Simulation summary

According to r²SCAN, Cu2Al2Te3S (C2) has a K0 of 62 GPa.
According to r²SCAN, the (201) facet of MgZr2Ga2 (P4/mbm) has an E_surf of 1.70 J m-2.
According to r2SCAN+rVV10, the (110) facet of La5IrPb2 (Pbam) has an E_surf of 1.02 J m-2.
According to r²SCAN, the (100) facet of magnesium iodate (P2_1) has an E_surf of 0.53 J m-2.
At the G0W0@r2SCAN level, cesium aluminate (Fd-3m) shows a theoretical G₀W₀ quasiparticle band gap of 7.49 eV.
According to r2SCAN+rVV10, Ti4N5 (I4/m) has a total magnetic moment per atom of 0.00 μB/atom.
According to HSE, Cu8Au(BC4N4)7(CN)4 (P-42m) has a theoretical minimum direct band gap of 2.92 eV.
According to the study of adsorption in the RPA (on RPBE's orbitals and structures), the (001) facet of PrRh2Pb (Pmma) has an energy of on-top CO relative to the most favourable alternative site in the random-phase approximation of -0.07 eV.